Computed values

Crystal; Space group; Case; Theory; Remark; Result
bilayer of H-WSTe (S-W-Te from the bottom) on H-WSTe (Te-W-S from the bottom) in AbA BaB stacking; -; stacking sequence read from the bottom up, capital letters denote anions; optB86b-vdW; "not checked against measurements; sensitive to the choice of valence shells"; interlayer distance between facing atomic planes 3.044 Å
amorphous In-Zn oxide (In:Zn = 2:1); -; "In atom (bonded to 6 O; 3.85 Å from the defect) at interstitial H (charge -1; as a hydroxyl; nearest metals In at 2.4 Å, In at 2.6 Å, Zn at 2.7 Å, Zn at 2.7 Å and In at 2.8 Å)"; DFT-r2SCAN; "not checked against measurements; a learned potential made the glass; it may ionize in a larger cell; metals trap two of the electrons, and in HSE06 such forms are almost never as stable as charge +1; without the cell's charged background, about 0.2 eV higher per unit of positive charge; with the core hole its sign may differ"; "initial-state ΔBE(In 1s) vs. the In mean in the defect-free film -0.67 eV; defect-induced initial-state shift in the In 1s binding energy of the same atom 0.04 eV"
gas-phase proton-transfer reaction InCl3 + PH3 → In(PH2)Cl2 + HCl; -; -; ωB97X-D3(BJ); -; "ΔS_rxn at 298 K and 1 bar 10.9 J/(mol K); vibrational zero-point term in Δ_rH -2.4 kJ/mol"
amorphous In-Zn-O with In:Zn = 1:1; -; "O atom (bonded to 1 In and 3 Zn; 3.32 Å from the defect) at an O vacancy holding one H (charge +1; as H on metal; the missing O was bonded to 1 In and 2 Zn; nearest metals Zn at 1.7 Å, Zn at 1.9 Å, In at 2.2 Å, Zn at 3.3 Å and Zn at 3.5 Å)"; DFT-r2SCAN; "such values missed their lab check; a learned potential made the glass; the sign means little, as η is near 1"; "¹⁷O NMR quadrupolar coupling parameter C_Q -2.26 MHz; quadrupole asymmetry parameter η 0.94"
monoclinic zirconium oxide; -; (La_Zr + C_O) complex, lowest formation energy configuration for each q; DD-r2SCAN; not checked against measurements; "V_rel (q = -1, E_F = VBM) 17.3 Å^3; ΔV_rel (q = -1, E_F = E_C) 17.0 Å^3; ∂E^f/∂ε_biax, (001) plane, tensile ε > 0, q = -1, E_F = VBM -291 meV/%; first derivative of the defect formation energy with respect to tensile strain, [100] uniaxial stress, q = -1, Fermi level pinned at the top of the valence band -71 meV/%"
bilayer MoSSe with the Se–Se interface (S–Mo–Se/Se–Mo–S) and AbA BcB stacking; -; at 1 GPa vertical pressure, sites listed from the bottom up, capitals for anions; optB86b-vdW; not checked against measurements; "valence band maximum with respect to the top-surface vacuum level -6.006 eV; conduction band minimum relative to the top vacuum level -4.760 eV"
Si2H6(a) → SiH3SiH2(a) + H(a) on the Ru(0001) surface with a preadsorbed fluorine density of 11.8 atoms/nm²; -; simulation cell of 1.02 nm² in the surface plane; r2SCAN+rVV10//rev-vdW-DF2; "the same calculation in rev-vdW-DF2 missed its lab check on clean surfaces' barriers; an adsorbed state may be short-lived; the barrier may be too high, as the path starts above the reactants' lowest state; an earlier saddle may be higher"; E_a,rev (from separately adsorbed products) 0.66 eV
RuSi; Pm-3m; interstitial Au; DFT-r2SCAN; "not checked against measurements; it pushes an atom of Si off its site"; Au defect formation energy (reference: elemental bulk Au) 8.67 eV
trisilylamine adsorbed on Si(100)-(2×1), with one F on each dimer atom; -; coverage 0.85 per nm², intact; r2SCAN+rVV10; at best metastable, as a reacted form is lower in r2SCAN+rVV10; "shortest adsorbate-surface Si(ads)···F(surf) contact (non-bonded) 3.02 Å; maximum change in Si–H bond length upon adsorption 0.017 Å; maximum change in Si–N bond length upon adsorption 0.015 Å"
*RuCl4 + *AlH2 → *AlH2Cl + *RuCl3 on the mixed Al/Ru-terminated RuAl(110) surface; -; -; rev-vdW-DF2; this method puts whole depositions too far uphill; energy change of the surface reaction, each species adsorbed on its own -0.49 eV
wurtzite aluminum nitride; P6_3mc, no. 186; point defect Li_Al, charge +1, spin 3/2, about C3v symmetry, nucleus: Al with 4 N at 1.87 to 1.92 Å, 1.92 Å from the atom with the most spin, mean of 3 alike; r2SCAN on HSE06 geometries; -; "quadrupole coupling constant C_Q(²⁷Al) 6.01 MHz; spin-up minus spin-down electron count in the atom's Voronoi cell 0.000 electrons"
alpha-aluminium oxide; R-3c, no. 167; (Zr_Al + F_O) complex, charge -2, atom: Al with 1 F at 1.81 Å and 5 O at 1.97 to 2.10 Å, 1.8 Å from the defect; PBEsol ΔSCF on r2SCAN geometries; such values missed their lab check, which had only other elements; ΔE_B(Al 2p) relative to the perfect crystal -1.77 eV
clean Co(0001); -; ordered monolayer of the carboxylic acid C8H8O2 (R-COOH → RCOO* + ½ H2, R = benzyl), grafting density 3.17 molecules/nm², 1 per simulation cell; rev-vdW-DF2; "not checked against measurements; uncertain by about 0.2 μB"; Δμ_spin of the ferromagnetic slab (coated − uncoated) 0.0 μB per molecule
bilayer of BiTeI (Te-Bi-I from the bottom) in AbC AbC stacking; -; stacking sequence read from the bottom up, capital letters denote anions; HSE06-D3(BJ) on r2SCAN+rVV10 geometries; not checked against measurements; change in electrostatic potential from the bottom vacuum to the top vacuum -920.5 mV
anatase TiO2; I41/amd; vanadium (V, which isn't a vacancy) on Ti's site, charge +2, spin 1/2, about C1 symmetry, nucleus: Ti with 6 O at 1.88 to 2.23 Å, 2.23 Å from the atom with the most spin; DD-PBE0 on HSE06 geometries; "hardly checked against measurements for such a metal; a lower, rearranged state exists"; "isotropic part of the ⁴⁷Ti hyperfine tensor 1.92 MHz; axial component of the ⁴⁷Ti hyperfine tensor, (A∥ − a_iso)/2 0.06 MHz"
cation-deficient rocksalt Zn0.67Mg0.33O with 12.5% La and 6.25% compensating vacancies on the cation sublattice; -; fully relaxed, single Zn23Mg16La6O48 SQS; HSE06 on r2SCAN+rVV10 geometries; this method missed its lab check; computed bandgap energy (counting any defect levels) 3.73 eV
amorphous mixed oxide of indium, gallium and zinc in the atomic proportions 10:1:1; -; O atom (neighbours Ga at 1.86 Å (which has 4 O), In at 2.03 Å (5 O), In at 2.10 Å (6 O)), quenched sample no. 7, free of defects, convolved with a 1 eV broadening function, energies calibrated on the observed peak of ZnO; LAK with a full core hole on r2SCAN geometries; "not checked against measurements; a learned potential made the glass"; "σ_peak (O K-edge absorption, 1st of 2 peaks) 0.77 Mb; σ_peak (O K-edge, 2nd of 2 peaks) 1.07 Mb"
decomposition of chemisorbed or physisorbed SiCl2CH3 to surface-bound SiClCH3 and Cl on Si/Ti-terminated Ti5Si3(0001); -; -; harmonic transition-state theory on optB88-vdW//rev-vdW-DF2; "the same calculation in rev-vdW-DF2 missed its lab check on barriers; the program warned about an electronic state; no saddle was found on the path"; "log10 k_f(200 °C) in s⁻¹ 8.1; log10 k_f(300 °C) in s⁻¹ 9.2; log10 k_f(400 °C) in s⁻¹ 10.0; log10 k_b (s⁻¹ per site, unit coverages) at 300 °C -1.0"
ferroelectric o-phase (Pca21) Hf0.5Zr0.5O2 (001) layer between two grounded Ti-terminated TiN (111) contacts; -; 8 cation planes thick, ordered alloy, rock-salt TiN strained to fit the film, abrupt single-domain model, polarization counted from cubic fluorite, polarized from bottom to top, with one added H atom between cation planes 7 and 8 from the bottom, one per 79 Å², neutral cell; PBEsol on r2SCAN+rVV10 geometries; "not checked against measurements; the film became distorted at an interface"; raw formation energy of an added H atom with respect to H2 at 0 K 0.02 eV
the second transition state in the aqueous cleavage of the Si-O bond of Si(GeH3)3-OH (a cluster model of SiGe) by water; -; "3 further explicit waters, in pure water, associative path; at this point: Si-O breaks and H transfer"; ωB97M-V/SMD//B3LYP-D4; -; "Wiberg bond index (WBI) for the Si-O bond to the departing group 0.45; IAO charge on the central Si atom 0.87 e; IAO-derived partial atomic charge on the O being displaced -0.83 e"
amorphous In-Ga oxide (In:Ga = 3:1); -; "In atom (bonded to 6 O; to 5 O without the defect; 3.18 Å from the defect) at interstitial H (charge -1; as H on metal; nearest metals In at 1.9 Å, In at 1.9 Å, In at 2.4 Å, In at 3.1 Å and In at 3.2 Å)"; HSE06 on r2SCAN geometries; "such values missed their lab check, which had only other elements; a learned potential made the glass; usually not the lowest form at this charge"; C_Q (e²qQ/h) of ¹¹⁵In -277 MHz
pseudomorphic Al0.25Ga0.75N layer on a GaN(0001) substrate; -; "Al atom (bonded to 4 N at 1.87 to 1.91 Å; 2.3 Å from the defect's centre; 0.9 Å into the Al0.25Ga0.75N from the interface at the N face (000-1) of GaN) at interstitial H (charge +1; 2.3 Å into the Al0.25Ga0.75N from the interface at the N face (000-1) of GaN) in a stack"; r2SCAN ΔSCF on HSE06 geometries; "atoms' shifts narrowly missed their lab check; one small model of the interface; the alloy is an ordered stand-in; the frozen core made Al's shifts 12% off in test molecules"; ΔBE(Al 2p) vs. the interior average of defect-free Al0.25Ga0.75N 0.35 eV
vacuum-separated Hf0.5Zr0.5O2 (001) slab containing 6 cation layers and constructed from the monoclinic structure (space group P21/c); -; Hf and Zr alternating by plane, 2×1 in-plane cell, bare surfaces, substitutional Sr on Hf (1) and O vacancies (1) per 53 Å² cell, dopants in the subsurface cation layer at the face with the lower undoped vacuum level; r2SCAN on r2SCAN+rVV10 geometries; "the same calculation in r2SCAN+rVV10 missed its lab check; includes a lasting rearrangement of the host"; segregation energy from the film center, negative if favorable -0.741 eV per Sr
HfO2 on Si(001); -; "Si atom (bonded to 1 O at 1.67 Å and 2 Si at 2.38 Å; 2.1 Å from the defect's centre; 1.9 Å into the Si from the interface) at a Si vacancy (charge 0; 0.4 Å into the Si from the interface) in a stack"; r2SCAN ΔSCF on HSE06 geometries; "atoms' shifts narrowly missed their lab check; one small model of the interface; the frozen core made Si's shifts 12% too large in test molecules"; Si 2p binding energy minus its mean over interior atoms of the silicon without the defect 1.18 eV